breakdown of Mo(C2H5)Br3 already adsorbed on molybdenum (110) into MoBr3* and C2H5* was studied in RPBE//rev-vdW-DF2 (remark: a lower path, on which other bonds change too, may exist; no saddle was found on the path; a reactant or product has no intact minimum; further bonds break past the saddle), where its energy of the proposed path's top above the adsorbed reactant equals 0.56 eV.

Within optB88-vdW//rev-vdW-DF2, bond scission in adsorbed SiClI2 yielding SiI2* + Cl* on the Si/Ti-terminated (131) plane of the C54 polymorph of TiSi2 (Miller indices for a < b < c) (remark: the same calculation in rev-vdW-DF2 missed its lab check; no saddle, and the path may rise further) is found to have an energy of the proposed path's top above the adsorbed reactant of 0.06 eV.

the reaction NbH(Cp)* → NbH* + (Cp)* on Si-terminated NbSi2(10-12) was studied in rev-vdW-DF2 (remark: this method missed its lab check; no saddle, and the path may rise further), where its energy of the proposed path's top above the adsorbed reactant equals 2.57 eV.

breakdown of Al(CH3)Cl2 already adsorbed on nickel (111) into AlCl2* and CH3* was studied in RPBE//rev-vdW-DF2 (remark: a bond is so stretched that an adsorbate may be little more than its pieces; no saddle, as the path falls straight to the products), where its energy of the proposed path's top above the adsorbed reactant equals 0.27 eV.